Computed values

Q: What does LDA give for a (010) film of CuCoSi2 (slab thickness of about 12 Å, indexed in the ordered cell, Cu atoms nearest the surface replaced with Au)?
A: The E_vac − EF is 4.61 eV.

Q: What does MEAM (force field) give for the (110) surface plane of aluminum nitride (F-43m) (12.4-Å-thick slab)?
A: The surface formation energy is 1.80 J m⁻².

Task: estimate the r2SCAN+rVV10 result for a sheet of PtNiO4 (P2/m) (thickness of 2 layers).
Answer: ionization energy 7.70 eV

Q: What does HSE06 give for the neutral point defect Se_Mo in a sheet of molybdenum diselenide (36 atoms/cell)?
A: The ionization energy is 5.32 eV.

Q: What does r2SCAN+rVV10 give for CuAl2-type FeZr2?
A: The D(E) averaged from about 0.2 eV below to about 0.2 eV above EF is 0.872 states/eV per atom.

Task: estimate the LAK result for the (110) surface plane of BiCoTi (F-43m) (6.3-Å-thick slab) (remark: doubtful: it includes the strain energy of another functional's geometry).
Answer: surface formation energy 1.34 J m⁻²

Q: What does SCAN give for the point defect As_N (next to 3 Hf and 3 Zr) in TiZrHfN3 (P3m1) (substitution level 1/12) (remark: doubtful: it includes the strain energy of another functional's geometry)?
A: The substitution energy E_sub is 5.65 eV.

Q: What does PBEsol give for the (100) surface plane of ordered W0.5Mo0.5 (C2/m) (8.9-Å-thick slab)?
A: The E_vac − EF is 4.80 eV.

Q: What does PBEsol give for the (100) surface plane of AlIn2Cu3O6 (C2/m) (21.1-Å-thick slab)?
A: The theoretical electronic band gap is 0.17 eV.

Q: What does r2SCAN give for the point defect Zn_Ga (next to 2 Ga and 10 Pt) in Ga3Pt5 (Cmmm) (substitution level 1/12)?
A: The D(E) averaged from about 0.4 eV below to about 0.4 eV above EF is 0.268 states/eV per atom.

Task: estimate the PBEsol+D3 result for the (11-20) surface plane of ordered In0.5Ga0.5Sb (P3m1) (9.1-Å-thick slab).
Answer: theoretical electronic band gap 0.97 eV
As measured, bulk In0.5Ga0.5Sb (alloy, F-43m) has a band gap of 0.43 eV.

Task: estimate the PET-OMat-S+D3(BJ) (machine-learned potential) result for the point defect Bi_Se (site 1 of 3) in ordered W0.75Mo0.25S1.25Se0.75 (Cm) (substitution level 1/6).
Answer: substitution energy E_sub 1.84 eV